{"formula": "Tl2PaBr4Cl2", "sg": "C2/m", "xc": "r2SCAN+rVV10", "computed direct gap Eg^dir [eV]": 1.19, "computed band gap including spin-orbit coupling [eV]": 0.91}
{"formula": "Ca3As2", "sg": "R-3c", "xc": "hybrid DFT (HSE06)", "computed direct gap Eg^dir [eV]": 1.89, "computed band gap including spin-orbit coupling [eV]": 1.87}